compound	symmetry	functional	volume per atom [Å³/atom]
Ag1 Cu1 Ni4	Amm2, No. 38	PET-OMat-S (machine-learned potential)	12.1